Ag2Te3 (R-3m)
functional: r²SCAN+rVV10
bare conduction-electron plasma energy E_p: 5.80 eV
lowest plasmon energy ħω_pl: 15.76 eV
negative of the ratio of the real to the imaginary part of the permittivity at 633 nm: 1.4
fraction of incident sunlight absorbed by an opaque specimen: 22 %
luminous transmittance of a 10 nm thick film: 30 %
hyperbolic window width: 0.00 eV

MgIn8Ga6 (R-3, rhombohedral)
functional: DFT-r2SCAN
bare conduction-electron plasma energy E_p: 5.73 eV
lowest plasmon energy ħω_pl: 11.90 eV
negative of the ratio of the real to the imaginary part of the permittivity at 633 nm: 1.0
fraction of incident sunlight absorbed by an opaque specimen: 20 %
luminous transmittance of a 10 nm thick film: 13 %
hyperbolic window width: 0.00 eV

MoCrMn4 (F-43m, cubic)
functional: DFT-r2SCAN
bare conduction-electron plasma energy E_p: 1.74 eV
lowest plasmon energy ħω_pl: 9.67 eV
fraction of incident sunlight absorbed by an opaque specimen: 41 %
luminous transmittance of a 10 nm thick film: 16 %
mean interband ε″ (800–2500 nm): 45

Pd2CuSb (Fm-3m, cubic)
functional: DFT-r2SCAN
bare conduction-electron plasma energy E_p: 6.72 eV
lowest plasmon energy ħω_pl: 12.59 eV
fraction of incident sunlight absorbed by an opaque specimen: 36 %
luminous transmittance of a 10 nm thick film: 39 %
mean interband ε″ (800–2500 nm): 17